c-elemental silicon, pair made of a substitutional aluminum atom and interstitial chromium, charge +1, spin 2, about Cs symmetry, nucleus: Si with 4 Si at 2.33 to 2.42 Å and 1 Cr at 2.53 Å, 2.53 Å from the atom with the most spin, mean of 2 alike
functional: r2SCAN on HSE06 geometries
Voronoi spin population of the atom: 0.066 electrons